Computed values

Boltzmann equation in the hybrid HSE06 run on ordered Ga₀.₅Al₀.₅F₃ (R-3), temperature: 300 finished: Tr(κph)/3 at 300 K at the HSE06 level = 8.7 W/(m K), smallest eigenvalue of κ_lat (HSE06, phonon BTE, T = 300 K) = 7.90 W/(m K), κL anisotropy (max/min) at 300 K from the HSE06 phonon BTE = 1.31, mean frequency-normalised phonon linewidth at 300 K from HSE06 Boltzmann transport = 1.83 %, relative weight of the Wigner coherence term in κ_lat at 300 K (BTE with the HSE06 hybrid functional) = 4.91 %
Boltzmann equation in the hybrid HSE06 run on Ba₂CuTeO₆ (Cmc2₁), temperature: 300 (remark: without scattering by spins) finished: Tr(κph)/3 at 300 K at the HSE06 level = 1.87 W/(m K), smallest eigenvalue of κ_lat (HSE06, phonon BTE, T = 300 K) = 1.46 W/(m K), κL anisotropy (max/min) at 300 K from the HSE06 phonon BTE = 1.57